Calculated properties

- USiS in P4/nmm: PBEsol near-Fermi-level density of states (DOS, window half-width ≈ 0.2 eV) 1.504 states/eV per atom, DOS spin polarization near EF 63.65 %, largest single-site spin moment (m_max) 1.367 Bohr magnetons